DFT results

Calculations on Cd2P2Se6 (R-3) with r2SCAN yield a ρ_calc of 4.81 g/cm3, an E_compound − E_competing phases of -72 meV per atom and a cohesive energy E_c of 2.83 eV/atom. In the lab, Cd2P2Se6 (R-3) shows a density of 5.2 g/cm³ (rhombohedral, calculated from X-ray cell).

With r2SCAN, we obtain for Li2BeF4 (P6_3) a net spin moment of 0.00 μB/atom.

Calculations on Ti2SbTe2 (P-3m1) with r²SCAN+rVV10 yield a ρ_calc of 6.13 g/cm3, an E_compound − E_competing phases of 85 meV per atom, a cohesive energy E_c of 4.19 eV/atom and an electronic density of states at the Fermi level N(E_F) of 0.57 per eV per atom.

Calculations on Rb4BaCdO4 (Cmc2_1) with r2SCAN yield a net spin moment of 0.00 μB/atom.